{"compound": "wurtzite-kesterite ZnAg2SiS4", "expt.": "band gap 3.28 eV (monoclinic, direct)", "method": "HSE06", "calculated least direct gap [eV]": 3.10}
{"compound": "trigonal Au3KTe2", "space_group": "P-3m1", "method": "HSE06", "calculated least direct gap [eV]": 1.97, "calculated band gap with spin-orbit coupling [eV]": 0.93}
{"compound": "hexagonal MgBaAsF", "space_group": "P6_3mc", "method": "HSE06", "calculated least direct gap [eV]": 2.73, "calculated band gap with spin-orbit coupling [eV]": 2.31}
{"compound": "orthorhombic AuRb", "space_group": "Cmcm", "method": "HSE06", "calculated least direct gap [eV]": 0.31, "calculated band gap with spin-orbit coupling [eV]": 0.30}
{"compound": "tetragonal SnZnCs2", "space_group": "I4_1/amd", "method": "HSE06", "calculated least direct gap [eV]": 0.35, "calculated band gap with spin-orbit coupling [eV]": 0.33}
{"compound": "orthorhombic GaPdF7", "space_group": "Immm", "method": "r2SCAN+rVV10", "calculated least direct gap [eV]": 0.07}
{"compound": "tetragonal Cr2GaNaO4", "space_group": "I-42m", "method": "r2SCAN+U", "calculated least direct gap [eV]": 2.32}
{"compound": "triclinic HfCu3O5", "space_group": "P1", "method": "r2SCAN", "calculated least direct gap [eV]": 0.87}
{"compound": "orthorhombic Ba2OTe", "space_group": "Cmcm", "expt.": "Ba2OTe (P4/nmm): optical gap 3.0 eV (approximate value)", "method": "r2SCAN", "calculated least direct gap [eV]": 2.00}
{"compound": "CuNbCO5", "space_group": "Pbca", "method": "r2SCAN+rVV10", "calculated least direct gap [eV]": 1.87}
{"compound": "tetragonal VSe2O6", "space_group": "P4cc", "method": "r2SCAN+U+rVV10", "calculated least direct gap [eV]": 1.64}
{"compound": "tetragonal Ni2MgCuO4", "space_group": "I4/mcm", "method": "HSE06", "calculated least direct gap [eV]": 2.87, "density [g/cm³]": 6.04, "energy above competing phases [meV/atom]": 32}
{"compound": "SiS3", "space_group": "P-1", "method": "r2SCAN+rVV10", "calculated least direct gap [eV]": 2.91}
{"compound": "tetragonal SiCO4", "space_group": "I-4", "method": "PBE0", "calculated least direct gap [eV]": 10.22, "density [g/cm³]": 2.75, "energy above competing phases [meV/atom]": 231}
{"compound": "monoclinic SrC2", "space_group": "P2/c", "method": "HSE06", "calculated least direct gap [eV]": 1.19}
{"compound": "triclinic Ti2Al2Mn5K3O18", "space_group": "P1", "method": "HSE06", "calculated least direct gap [eV]": 2.43}